Computed values

Ba2SbVN4 [P4mm, no. 99]
functional: PET-MAD-S 1.6 (machine-learned potential)
frequency of the lowest Γ-point optical mode (negative values denote imaginary frequencies): 82.34 cm-1

La2AlTe [R-3m, no. 166]
functional: HSE06
frequency of the lowest Γ-point optical mode (negative values denote imaginary frequencies): 93.78 cm-1

Pt2Ni2GeSi [P4mm]
functional: HSE06
frequency of the lowest Γ-point optical mode (negative values denote imaginary frequencies): 94.26 cm-1

MgAlInPbO6 [R3, no. 146]
functional: MACE-MPA-0 (machine-learned potential)
frequency of the lowest Γ-point optical mode (negative values denote imaginary frequencies): 144.7 cm-1